First-principles data

Formula; Symmetry; Theory; Result
As3C3Cr2Ti4; #15; DFT-r2SCAN; "4s orbital population per As atom (occupied states) 1.6; centre of gravity of the occupied As 4s states with respect to the Fermi energy -11.49 eV; 4p orbital population per As atom (occupied states) 3.7; centre of gravity of the occupied As 4p states with respect to the Fermi energy -3.66 eV"
AsCs3O3; #198; r2SCAN+rVV10; "2p orbital population per O atom (occupied states) 5.2; O 2p-band center vs. VBM (occupied states) -2.12 eV"
AgMnS2; #8; DFT-r2SCAN; "4d orbital population per Ag atom (occupied states) 9.8; centre of gravity of the occupied Ag 4d states with respect to the Fermi energy -3.95 eV; 3d orbital population per Mn atom (occupied states) 5.2; centre of gravity of the occupied Mn 3d states with respect to the Fermi energy -3.47 eV; 3p orbital population per S atom (occupied states) 4.9; centre of gravity of the occupied S 3p states with respect to the Fermi energy -3.63 eV"
VCrFe6; Pm-3; DFT-r2SCAN; "3d orbital population per V atom (occupied states) 4.0; centre of gravity of the occupied V 3d states with respect to the Fermi energy -2.11 eV; 3d orbital population per Cr atom (occupied states) 5.1; centre of gravity of the occupied Cr 3d states with respect to the Fermi energy -2.64 eV; 3d orbital population per Fe atom (occupied states) 6.7; centre of gravity of the occupied Fe 3d states with respect to the Fermi energy -2.73 eV"
Se3Zr2; #163; DFT-r2SCAN; "4d orbital population per Zr atom (occupied states) 2.9; 4p orbital population per Se atom (occupied states) 4.5; centre of gravity of the occupied Se 4p states with respect to the Fermi energy -4.08 eV"
F6Li2Tc; #162; DFT-r2SCAN; "4d orbital population per Tc atom (occupied states) 4.5; Tc 4d-band center vs. VBM (occupied states) -3.17 eV; 2p orbital population per F atom (occupied states) 5.6; F 2p-band center vs. VBM (occupied states) -4.04 eV"
MnGa; C2/m; DFT-r2SCAN; "3d orbital population per Mn atom (occupied states) 5.7; centre of gravity of the occupied Mn 3d states with respect to the Fermi energy -2.57 eV; 4s orbital population per Ga atom (occupied states) 1.2; centre of gravity of the occupied Ga 4s states with respect to the Fermi energy -7.04 eV; 4p orbital population per Ga atom (occupied states) 2.5; centre of gravity of the occupied Ga 4p states with respect to the Fermi energy -3.89 eV"
Au2La3Zn9; #71; DFT-r2SCAN; "5d orbital population per La atom (occupied states) 3.0; centre of gravity of the occupied La 5d states with respect to the Fermi energy -2.24 eV; 4f orbital population per La atom (occupied states) 0.2; centre of gravity of the occupied La 4f states with respect to the Fermi energy -1.60 eV; 5d orbital population per Au atom (occupied states) 9.7; centre of gravity of the occupied Au 5d states with respect to the Fermi energy -4.88 eV"
CaGe2LaPt5; #123; DFT-r2SCAN; "4s orbital population per Ge atom (occupied states) 1.4; centre of gravity of the occupied Ge 4s states with respect to the Fermi energy -9.87 eV; 4p orbital population per Ge atom (occupied states) 3.1; centre of gravity of the occupied Ge 4p states with respect to the Fermi energy -4.30 eV"
BCuInRh2; #123; DFT-r2SCAN; "4d orbital population per Rh atom (occupied states) 8.3; centre of gravity of the occupied Rh 4d states with respect to the Fermi energy -2.96 eV; 3d orbital population per Cu atom (occupied states) 9.7; centre of gravity of the occupied Cu 3d states with respect to the Fermi energy -3.53 eV; 5s orbital population per In atom (occupied states) 1.1; centre of gravity of the occupied In 5s states with respect to the Fermi energy -6.76 eV"
Nb2W6Mo3; C2/m; DFT-r2SCAN; "4d orbital population per Nb atom (occupied states) 4.3; centre of gravity of the occupied Nb 4d states with respect to the Fermi energy -2.31 eV; 5d orbital population per W atom (occupied states) 4.9; centre of gravity of the occupied W 5d states with respect to the Fermi energy -2.92 eV; 4d orbital population per Mo atom (occupied states) 5.2; centre of gravity of the occupied Mo 4d states with respect to the Fermi energy -2.80 eV"
Sc2Ru5GeSi2; P4/mbm; DFT-r2SCAN; "4p orbital population per Ge atom (occupied states) 2.7; centre of gravity of the occupied Ge 4p states with respect to the Fermi energy -3.82 eV; 3p orbital population per Si atom (occupied states) 2.6; centre of gravity of the occupied Si 3p states with respect to the Fermi energy -4.33 eV"
InNSr2; #63; r2SCAN+rVV10; "5s orbital population per In atom (occupied states) 1.4; centre of gravity of the occupied In 5s states with respect to the Fermi energy -5.01 eV; 5p orbital population per In atom (occupied states) 2.3; centre of gravity of the occupied In 5p states with respect to the Fermi energy -1.46 eV; 2p orbital population per N atom (occupied states) 4.8; centre of gravity of the occupied N 2p states with respect to the Fermi energy -0.92 eV"
Mn3RuTa2; #194; DFT-r2SCAN; "5d orbital population per Ta atom (occupied states) 4.0; centre of gravity of the occupied Ta 5d states with respect to the Fermi energy -2.44 eV; 3d orbital population per Mn atom (occupied states) 5.7; centre of gravity of the occupied Mn 3d states with respect to the Fermi energy -2.62 eV; 4d orbital population per Ru atom (occupied states) 7.3; centre of gravity of the occupied Ru 4d states with respect to the Fermi energy -3.28 eV"
Ba7Al4Sb9; Pmmn; r2SCAN+rVV10; "5p orbital population per Ba atom (occupied states) 6.0; centre of gravity of the occupied Ba 5p states with respect to the Fermi energy -13.95 eV; 3p orbital population per Al atom (occupied states) 2.1; 5s orbital population per Sb atom (occupied states) 1.6; centre of gravity of the occupied Sb 5s states with respect to the Fermi energy -8.96 eV; 5p orbital population per Sb atom (occupied states) 4.3"
Au3Ba2In6; #189; DFT-r2SCAN; "5p orbital population per Ba atom (occupied states) 6.0; centre of gravity of the occupied Ba 5p states with respect to the Fermi energy -13.76 eV; 5d orbital population per Au atom (occupied states) 9.7; centre of gravity of the occupied Au 5d states with respect to the Fermi energy -4.67 eV; 5s orbital population per In atom (occupied states) 1.3; centre of gravity of the occupied In 5s states with respect to the Fermi energy -5.24 eV"
EuTe4U; #44; r2SCAN+rVV10; "5d orbital population per Eu atom (occupied states) 1.7; 4f orbital population per Eu atom (occupied states) 6.7; centre of gravity of the occupied Eu 4f states with respect to the Fermi energy -0.31 eV; 6d orbital population per U atom (occupied states) 2.6; 5f orbital population per U atom (occupied states) 2.9; centre of gravity of the occupied U 5f states with respect to the Fermi energy -0.80 eV"
Ba2La3Si7; #189; DFT-r2SCAN; "5p orbital population per Ba atom (occupied states) 5.9; centre of gravity of the occupied Ba 5p states with respect to the Fermi energy -13.69 eV; 5d orbital population per La atom (occupied states) 2.3; centre of gravity of the occupied La 5d states with respect to the Fermi energy -2.35 eV; 4f orbital population per La atom (occupied states) 0.2; centre of gravity of the occupied La 4f states with respect to the Fermi energy -1.76 eV"
Hf4InMgN2; #187; DFT-r2SCAN; "5d orbital population per Hf atom (occupied states) 2.8; centre of gravity of the occupied Hf 5d states with respect to the Fermi energy -2.73 eV; 5s orbital population per In atom (occupied states) 1.1; centre of gravity of the occupied In 5s states with respect to the Fermi energy -5.96 eV; 5p orbital population per In atom (occupied states) 2.2; centre of gravity of the occupied In 5p states with respect to the Fermi energy -3.17 eV"
Al5AuLa; #123; DFT-r2SCAN; "3p orbital population per Al atom (occupied states) 2.0; centre of gravity of the occupied Al 3p states with respect to the Fermi energy -3.67 eV"
Br8KPb2Pu; #10; r2SCAN+U; "5f orbital population per Pu atom (occupied states) 5.2; Pu 5f-band center vs. VBM (occupied states) -0.58 eV; 4p orbital population per Br atom (occupied states) 5.4; Br 4p-band center vs. VBM (occupied states) -1.80 eV"
LaLi2Te4Y; #10; r2SCAN+rVV10; "5d orbital population per La atom (occupied states) 1.9; 4f orbital population per La atom (occupied states) 0.2; La 4f-band center vs. VBM (occupied states) -1.09 eV; 4d orbital population per Y atom (occupied states) 1.8; 5s orbital population per Te atom (occupied states) 1.7; Te 5s-band center vs. VBM (occupied states) -10.21 eV"
FeMnRh6; #123; DFT-r2SCAN; "3d orbital population per Mn atom (occupied states) 5.5; centre of gravity of the occupied Mn 3d states with respect to the Fermi energy -2.93 eV; 3d orbital population per Fe atom (occupied states) 6.4; centre of gravity of the occupied Fe 3d states with respect to the Fermi energy -3.60 eV; 4d orbital population per Rh atom (occupied states) 8.3; centre of gravity of the occupied Rh 4d states with respect to the Fermi energy -2.86 eV"
AuF6Rh; #12; r2SCAN+rVV10; "5d orbital population per Au atom (occupied states) 9.0; Au 5d-band center vs. VBM (occupied states) -2.65 eV; 4d orbital population per Rh atom (occupied states) 6.8; Rh 4d-band center vs. VBM (occupied states) -2.58 eV; 2p orbital population per F atom (occupied states) 5.5; F 2p-band center vs. VBM (occupied states) -4.18 eV"